Simulation summary

r2SCAN+rVV10 predicts that 2L ZnBr$_2$ (CdI$_2$-type) in antiparallel AbC AcB stacking (stacking listed bottom to top, anions in uppercase) (remark: not checked against measurements) has a theoretical E$_g$ of 3.9 eV.